Computed values

Within DFT (PBEsol), HfRuTi2O8 (space group C2/m) (on the lattice of HfZrTi2O8) is found to have a net magnetization of 0.2 Bohr magnetons per atom.

Al2Mo (space group Fm-3m, no. 225) (in the unit cell of Al2Cu) was studied in DFT (PBE) (remark: doubtful), where its net magnetization equals 0.1 Bohr magnetons per atom.

Within r2SCAN meta-GGA, Sr4V3RuO12 (space group Im-3m, no. 229) is found to have a net magnetization of 0.1 Bohr magnetons per atom.

Within DFT-LDA, CoNiCu (space group Fmm2, no. 42) is found to have a net magnetization of 0.7 Bohr magnetons per atom.